Calculated properties

monoclinic Sc2MnCo2Al intermetallic (space group No. 12) by mBEEF (remark: doubtful: it includes the strain energy of another functional's geometry) → energy of mixing from Sc2Mn3Al and Sc2Co3Al in the R-3m structure -117.2 meV/atom